| Formula | System | Functional | Height gain of the CuO after 13.5 fs [Å] | Height gain of the CuO after 26.33 fs [Å] | Height gain of the CuO after 42.09 fs [Å] | Height gain of the CuO after 61.57 fs [Å] | Height gain of the CuO after 80.65 fs [Å] | Height gain of the CuO after 98.5 fs [Å] |
|---|---|---|---|---|---|---|---|---|
| O-modified Cu(111) (6.1 O nm⁻² added to the bare surface) | recoil ejection of CuO from the surface, kick along the outward normal to the group CuO as a whole with ligands that it shared with its neighbours, which has 9 Cu-Cu and 2 O-Cu bonds to the surface and whose Cu lies 1.13 Å below the highest atom, 0.66 nm² cell at 0 K, one trajectory after a recoil of 7.654 eV | r2SCAN molecular dynamics | 0.560 | 1.04 | 1.54 | 2.04 | 2.57 | 3.03 |